{"compound": "bare Mo(110) surface", "system": "reaction Mo(PhEt)2 → C16H19Mo* + H* (by C-H scission; Mo(PhEt)2 = bis(ethylbenzene)molybdenum) at a full inhibitor layer of trimethoxy(propyl)silane (bound by Si(nPr)(OMe)3 → SiC5H13O2* + CH2O* + ½ H2; 2.0 per nm²), less one molecule per cell,, supercell area 1.54 nm², p_gas = 10 Pa", "method": "transition-state theory on r²SCAN+rVV10", "remark": "not checked against measurements; from a constrained structure, not a true saddle; with estimated vibrations", "log10(r_net / s⁻¹) per site at 150 °C, competing reactions neglected": 4.2, "log10(r_net / s⁻¹) per site at 250 °C, competing reactions neglected": 4.1, "log10(r_net / s⁻¹) per site at 350 °C, competing reactions neglected": 4.1}
{"compound": "a-HfO2 slab with 6.7 surface OH per nm²", "system": "reaction C6H9* + H* → BuCCH at a full inhibitor layer of 1-hexyne (bound by BuCCH + OH* → C6H9* + H2O; 5.0 per nm²), supercell area of 1.19 nm²", "method": "transition-state theory on rev-vdW-DF2//r²SCAN+rVV10", "remark": "r2SCAN+rVV10 missed its lab check on layers' densities and losses; one patch of a glass that a learned potential made; the loss may only thin the layer; the reference surface relaxed to a lower form", "log10(r_net / s⁻¹) per site at 150 °C, competing reactions neglected": 7.6, "log10(r_net / s⁻¹) per site at 250 °C, competing reactions neglected": 8.8, "log10(r_net / s⁻¹) per site at 350 °C, competing reactions neglected": 9.5, "log10(r_net / s⁻¹) per site at 450 °C, competing reactions neglected": 10.1}
{"compound": "methylated amorphous SiO2 (a model of SiOCH), with 2.8 Si-CH3 and 1.4 OH per nm²", "system": "reaction O-H* + AlCl3 → O-AlCl2* + HCl at a full inhibitor layer of (dimethylamino)trimethylsilane (bound by SiMe3(NMe2) + H* → SiC3H9* + C2H7N; 0.7 per nm²), 1.45 nm² cell, gas at 10 Pa", "method": "transition-state theory on ωB97M-V//r²SCAN+rVV10", "remark": "not checked against measurements; from a constrained structure, not a true saddle; one patch of a glass that a learned potential made; the slab may have a lower form; with estimated vibrations", "log10(r_net / s⁻¹) per site at 150 °C, competing reactions neglected": -8.4, "log10(r_net / s⁻¹) per site at 250 °C, competing reactions neglected": -6.2, "log10(r_net / s⁻¹) per site at 350 °C, competing reactions neglected": -5.2}
{"compound": "β-Si3N4(0001) surface with OH and NH densities of 6.0 and 6.0 nm⁻², respectively", "system": "reaction O-[C3H9Si]* + MoCl5 → O-MoCl4* + [C3H9Si]Cl at a full inhibitor layer of (dimethylamino)trimethylsilane (bound by SiMe3(NMe2) + H* → SiC3H9* + C2H7N; 2.0 per nm²), less one molecule per cell,, supercell area 1.50 nm², p_gas = 10 Pa", "method": "transition-state theory on r²SCAN+rVV10", "remark": "not checked against measurements; an unconfirmed saddle; the slab has a lower form; with estimated vibrations", "log10(r_net / s⁻¹) per site at 250 °C, competing reactions neglected": -19.0, "log10(r_net / s⁻¹) per site at 400 °C, competing reactions neglected": -14.8, "log10(r_net / s⁻¹) per site at 550 °C, competing reactions neglected": -12.2}